Simulation summary

GGA-PBEsol run on Ba2RuTaO6 (No. 225), substitutional Ge on the Ta site, substitution level 1/4 finished: a = 8.014 angstrom, avg. dopant–NN distance (6 neighbors) = 1.937 angstrom, relative change in volume per atom = -1.281 %
GGA-PBEsol run on Mg2GaVP4 (No. 82) finished: a = 5.716 angstrom, c-axis length = 10.67 angstrom
r2SCAN meta-GGA run on Ge7Si5 (No. 8), substitutional In on the Si site (site 5 of 5), with 20% indium finished: a = 14.92 angstrom, lattice parameter b = 3.933 angstrom, c-axis length = 9.650 angstrom, avg. dopant–NN distance (4 neighbors) = 2.591 angstrom, relative change in volume per atom = 4.957 %
DFT-LDA run on hexagonal tungsten mononitride (No. 187) finished: a = 2.825 angstrom, c-axis length = 2.846 angstrom, crystal density = 16.70 g cm⁻³, avg. NN distance rNN = 2.164 angstrom, minimum atomic pair distance r_min = 2.164 angstrom; vs experiment: a = 2.893, c = 2.826 Å (delta, hexagonal), density 15940 kg/m³, or 15.94 g/cm³ (hexagonal)
r2SCAN meta-GGA run on TiTaC2 (No. 123), substitutional Nb on the Ti site, substitution level 1/8 finished: a = 3.126 angstrom, c-axis length = 4.405 angstrom, avg. dopant–NN distance (6 neighbors) = 2.238 angstrom, relative change in volume per atom = 0.586 %
GGA-PBEsol run on zinc silicon phosphide (No. 160), substitutional Se on the P site (next to 1 Si and 3 Zn), substitution level 1/14 finished: a = 3.797 angstrom, c-axis length = 18.39 angstrom, avg. dopant–NN distance (4 neighbors) = 2.403 angstrom, relative change in volume per atom = 1.155 %
PBE+D3(BJ) run on Mo3NbS4Se4 (P3m1), Br substituting for Se (site 1 of 4), 1 in 12 finished: a = 3.251 angstrom, c-axis length = 24.46 angstrom, avg. dopant–NN distance (3 neighbors) = 2.599 angstrom, relative change in volume per atom = -0.443 %
GGA-PBE run on PbSi2Ge3 (No. 156) finished: a = 4.127 angstrom, c-axis length = 10.34 angstrom, crystal density = 5.241 g cm⁻³, avg. NN distance rNN = 2.481 angstrom, minimum atomic pair distance r_min = 2.415 angstrom